Computed values

| crystal | space group | case | functional | remark | ΔE_sub [eV] |
|---|---|---|---|---|---|
| Ti4Sn2CP | P-3m1 | Si-on-C substitution (Si(C)), 1 in every 4 substituted | r2SCAN | - | 1.9 |
| Cu2SO5 | C2/m | F-on-O substitution (F(O)) (site 3 of 4), 1 in every 20 substituted | PBEsol | doubtful | -0.4 |
| InAlB4N6 | P3m1 | Pb substituting for Al, 1 in 4 | PET-OMat-S (machine-learned potential) | - | 8.6 |
| Ag3CuAl2 | P3m1 | Si-on-Al substitution (Si(Al)) (site 2 of 2), 1 in every 8 substituted | OFR2 | doubtful: it includes the strain energy of another functional's geometry | 0.8 |